First-principles data

Q: What does LDA give for the (110) surface of ScAuAgGa (F-43m) (4.6 Å film)?
A: The calculated bandgap is 0.00 eV.

Q: What does PBEsol give for a (100) film of WIr3 (about 9 Å thick ({0001} on the underlying hexagonal axes))?
A: The calculated bandgap is 0.00 eV.